Calculated properties

r²SCAN run on LAH [P21/c] finished: net magnetization = 0.00 μ_B/atom
r²SCAN run on lanthanum niobium germanide (La3Nb2Ge2) [Pmma] finished: V/N = 26.2 Å³ per atom